Calculated properties

We ran r2SCAN + Landauer transport on W at the Σ9 (221)[1-10] symmetric tilt grain boundary in fcc Rh (replacing Rh, 1.15 solute atoms per nm²) (remark: this method missed its lab check on pure metals' clean boundaries; may not be converged) and found that its additional specific resistance due to the solute is 0.047 fΩ m², its Sharvin-corrected specific resistance is 0.451 fΩ m², its electron reflection coefficient R (mean) is 50.4 % and its G/A (Landauer) is 1.118 ×10¹⁵ S/m².
We ran HSE06 ΔSCF on r2SCAN+rVV10 geometries on a Si atom (in ClH2Si; bonded to 2 H and Cl, and to O of the surface) of reacted SiH2Cl2 (split into ClH2Si (on O) and Cl (on Ta)) on amorphous Ta2O5 surface at a coverage of 4.7 OH per nm² (adsorbed at an areal density of 0.79/nm²) (remark: not checked against measurements; one small patch, and a learned potential made the glass; the surface is metastable, as it has a lower form; other products may be lower) and found that its Si 2p3/2 core-level shift relative to Si bonded to 2 H and 2 Cl in gas-phase SiH2Cl2 is -2.10 eV.